First-principles data

| Formula | Case | Method | Remark | C 1s core-electron binding energy shift ΔCEBE relative to C with 3 H and N as bonded neighbours in Zr(NEtMe)4 vapour [eV] | Initial-state part of the C 1s shift (relative to C bonded to 3 H and N in gaseous Zr(NEtMe)4) [eV] | Final-state (screening) part of the C 1s shift (relative to C bonded to 3 H and N in gaseous Zr(NEtMe)4) [eV] |
|---|---|---|---|---|---|---|
| α-cristobalite SiO2(101) with 4.9 single silanols per nm² | C atom (in C6H17N2OZr; bonded to 3 H and N; C-N 1.44 Å) of the adsorbed product of the step O-Zr(NEtMe)3* + H2O → O-Zr(NEtMe)2(OH)* + HNEtMe (earlier: Zr(NEtMe)4 binds at O-H and loses NEtMe as HNEtMe), coverage 0.61 per nm² | r²SCAN ΔSCF on r²SCAN+rVV10 geometries | not checked against measurements; the product may have lower forms | -0.03 | 0.29 | -0.32 |